Computed values

Formula; System; Functional; Remark; Result
a-InGaZnO₄ cooled at a rate of 270 × 10¹² K/s; "O atom (bonded to 2 Ga and 1 Zn; 3.64 Å from the defect) at an O vacancy (charge +2; the missing O was bonded to 1 In and 2 Zn; nearest metals Zn at 2.6 Å, Zn at 2.7 Å, In at 3.1 Å, Zn at 3.5 Å and Ga at 3.6 Å)"; LAK on r2SCAN geometries; "such values missed their lab check; a learned potential made the glass; includes a lasting rearrangement of the glass"; NQCC C_Q for ¹⁷O 3.87 MHz
amorphous multicomponent oxide with In, Ga and Zn cations in a mole ratio of 1:3:2; "O atom (bonded to 1 Ga and 2 Zn; 3.58 Å from the defect) at an O vacancy holding two H (charge +2; as one H on metal and a hydroxyl; the missing O was bonded to 2 In and 1 Ga; nearest metals Ga at 1.9 Å, In at 2.1 Å, In at 2.2 Å, Ga at 3.2 Å and Ga at 3.2 Å)"; LAK on r2SCAN geometries; "such values missed their lab check; a learned potential made the glass"; NQCC C_Q for ¹⁷O 4.85 MHz
amorphous Ga-Zn-O with Ga:Zn = 1:2; O atom (bonded to 2 Ga and 1 Zn at 1.86 to 2.00 Å), defect-free, quenched sample 1; HSE06 on r2SCAN geometries; "such values missed their lab check; a learned potential made the glass"; NQCC C_Q for ¹⁷O 5.19 MHz
amorphous In-Ga-Zn oxide (In:Ga:Zn = 3:1:2); "O atom (bonded to 1 Ga and 2 Zn; 2.77 Å from the defect) at an O vacancy holding one H (charge +1; as H on metal; the missing O was bonded to 2 In and 2 Zn; nearest metals Zn at 1.9 Å, In at 2.1 Å, In at 2.9 Å, Zn at 3.1 Å and Ga at 3.1 Å)"; r2SCAN; "such values missed their lab check; a learned potential made the glass"; "NQCC C_Q for ¹⁷O -4.52 MHz; electric field gradient asymmetry parameter 0.71"
amorphous multicomponent oxide with In, Ga and Zn cations in a mole ratio of 1:2:1; "O atom (bonded to 1 In, 1 Ga and 1 Zn; 3.91 Å from the defect) at an O vacancy holding one H (charge -1; as H on metal; the missing O was bonded to 1 In and 2 Ga; nearest metals In at 1.6 Å, Ga at 1.7 Å, Ga at 2.0 Å, Zn at 3.4 Å and In at 3.8 Å)"; LAK on r2SCAN geometries; "such values missed their lab check; a learned potential made the glass; metals trap two of the electrons, and in HSE06 such forms are almost never as stable as charge +1"; NQCC C_Q for ¹⁷O 3.54 MHz
amorphous In-Ga-Zn oxide (In:Ga:Zn = 1:1:4); "O atom (bonded to 1 In and 3 Zn; 3.41 Å from the defect) at an O vacancy (charge 0; the missing O was bonded to 4 Zn; nearest metals Zn at 1.7 Å, Zn at 1.9 Å, Zn at 1.9 Å, Zn at 3.0 Å and In at 3.4 Å)"; HSE06 on r2SCAN geometries; "such values missed their lab check; a learned potential made the glass; the sign means little, as η is near 1"; NQCC C_Q for ¹⁷O -3.05 MHz